{"formula": "IrAs3", "sg": "Im-3", "xc": "r2SCAN", "electron density of states mass [m_e]": 1.7, "effective density of conduction states at 300 K [per cm³]": 5.7e+19, "distance to the next conduction band [eV]": 0.00, "hole mass [m_e]": 0.069, "hole density of states mass [m_e]": 0.059, "effective density of valence states at 300 K [per cm³]": 3.6e+17}